formula, space group, functional, result
K2NiF4-type Rb2ZnF4, I4/mmm, r2SCAN + SOC, SOC-induced valence-band spin splitting 0.00 meV; spin-splitting coefficient αVB 0.00 eV Å; energy separation of the spin-split conduction bands 0.00 meV; conduction-band spin-splitting coefficient α 0.00 eV Å
TeSeO, P21/m, r2SCAN + SOC, SOC-induced valence-band spin splitting 0.00 meV; spin-splitting coefficient αVB 0.00 eV Å; energy separation of the spin-split conduction bands 0.00 meV; conduction-band spin-splitting coefficient α 0.00 eV Å
Ga2S3, P21/c, r2SCAN + SOC, SOC-induced valence-band spin splitting 0.00 meV; spin-splitting coefficient αVB 0.00 eV Å; energy separation of the spin-split conduction bands 0.00 meV; conduction-band spin-splitting coefficient α 0.00 eV Å
rhombohedral Cs4La3YO8, R-3m, r2SCAN + SOC, SOC-induced valence-band spin splitting 0.00 meV; spin-splitting coefficient αVB 0.00 eV Å; energy separation of the spin-split conduction bands 0.00 meV; conduction-band spin-splitting coefficient α 0.00 eV Å
AgHgAlF6, P-31c, r2SCAN + SOC, SOC-induced valence-band spin splitting 0.00 meV; spin-splitting coefficient αVB 0.00 eV Å; energy separation of the spin-split conduction bands 0.00 meV; conduction-band spin-splitting coefficient α 0.00 eV Å
KNbOI4, C2, r2SCAN + SOC, SOC-induced valence-band spin splitting 45 meV; energy separation of the spin-split conduction bands 8 meV; conduction-band spin-splitting coefficient α 0.11 eV Å
tetragonal Ba2LaZn2TaO8, P4/mmm, r2SCAN + SOC, SOC-induced valence-band spin splitting 0.00 meV; spin-splitting coefficient αVB 0.00 eV Å; energy separation of the spin-split conduction bands 0.00 meV; conduction-band spin-splitting coefficient α 0.00 eV Å
MgZn2O3, Imm2, r2SCAN + SOC, SOC-induced valence-band spin splitting 1 meV; spin-splitting coefficient αVB 0.07 eV Å; energy separation of the spin-split conduction bands 0.00 meV
LiHP2O6, C2/c, r2SCAN + SOC, SOC-induced valence-band spin splitting 0.00 meV; spin-splitting coefficient αVB 0.00 eV Å; energy separation of the spin-split conduction bands 0.00 meV; conduction-band spin-splitting coefficient α 0.00 eV Å
triclinic Tl4HfS4, P-1, r2SCAN + SOC, SOC-induced valence-band spin splitting 0.00 meV; spin-splitting coefficient αVB 0.00 eV Å; energy separation of the spin-split conduction bands 0.00 meV; conduction-band spin-splitting coefficient α 0.00 eV Å
orthorhombic La2AgInS5, Cmc21, r2SCAN + SOC, SOC-induced valence-band spin splitting 0.00 meV; energy separation of the spin-split conduction bands 0.00 meV
tetragonal Cs2SBr4, I4/mmm, r2SCAN + SOC, SOC-induced valence-band spin splitting 0.00 meV; spin-splitting coefficient αVB 0.00 eV Å; energy separation of the spin-split conduction bands 0.00 meV; conduction-band spin-splitting coefficient α 0.00 eV Å
monoclinic CaBi4S7, Cm, r2SCAN + SOC, SOC-induced valence-band spin splitting 0.00 meV; spin-splitting coefficient αVB 0.17 eV Å; energy separation of the spin-split conduction bands 120 meV; conduction-band spin-splitting coefficient α 1.1 eV Å
Bi2SiO5, Pnma, r2SCAN + SOC, SOC-induced valence-band spin splitting 0.00 meV; spin-splitting coefficient αVB 0.00 eV Å; energy separation of the spin-split conduction bands 0.00 meV; conduction-band spin-splitting coefficient α 0.00 eV Å
orthorhombic NbO2Cl, Pnma, r2SCAN + SOC, SOC-induced valence-band spin splitting 0.00 meV; spin-splitting coefficient αVB 0.00 eV Å; energy separation of the spin-split conduction bands 0.00 meV; conduction-band spin-splitting coefficient α 0.00 eV Å
tetragonal Li2GeMoN4, I-4, r2SCAN + SOC, SOC-induced valence-band spin splitting 37 meV; energy separation of the spin-split conduction bands 0.00 meV
monoclinic Cs2CeCl4F2, C2/m, r2SCAN + SOC, SOC-induced valence-band spin splitting 0.00 meV; spin-splitting coefficient αVB 0.00 eV Å; energy separation of the spin-split conduction bands 0.00 meV; conduction-band spin-splitting coefficient α 0.00 eV Å
Cs2Pt(CN)4Br2, C2/c, r2SCAN + SOC, SOC-induced valence-band spin splitting 0.00 meV; spin-splitting coefficient αVB 0.00 eV Å; energy separation of the spin-split conduction bands 0.00 meV; conduction-band spin-splitting coefficient α 0.00 eV Å
orthorhombic RaLaCuS3, Cmcm, r2SCAN + SOC, SOC-induced valence-band spin splitting 0.00 meV; spin-splitting coefficient αVB 0.00 eV Å; energy separation of the spin-split conduction bands 0.00 meV; conduction-band spin-splitting coefficient α 0.00 eV Å
monoclinic Tl5InO4, C2/m, r2SCAN + SOC, SOC-induced valence-band spin splitting 0.00 meV; spin-splitting coefficient αVB 0.00 eV Å; energy separation of the spin-split conduction bands 0.00 meV; conduction-band spin-splitting coefficient α 0.00 eV Å
monoclinic PbMgCd2F8, P2/m, r2SCAN + SOC, SOC-induced valence-band spin splitting 0.00 meV; spin-splitting coefficient αVB 0.00 eV Å; energy separation of the spin-split conduction bands 0.00 meV; conduction-band spin-splitting coefficient α 0.00 eV Å
triclinic La4Bi2O9, P1, r2SCAN + SOC, SOC-induced valence-band spin splitting 15 meV; spin-splitting coefficient αVB 0.14 eV Å; energy separation of the spin-split conduction bands 71 meV
SrCuScSe3, Cmcm, r2SCAN + SOC, SOC-induced valence-band spin splitting 0.00 meV; spin-splitting coefficient αVB 0.00 eV Å; energy separation of the spin-split conduction bands 0.00 meV; conduction-band spin-splitting coefficient α 0.00 eV Å
orthorhombic MgAlF5, Immm, r2SCAN + SOC, SOC-induced valence-band spin splitting 0.00 meV; spin-splitting coefficient αVB 0.00 eV Å; energy separation of the spin-split conduction bands 0.00 meV; conduction-band spin-splitting coefficient α 0.00 eV Å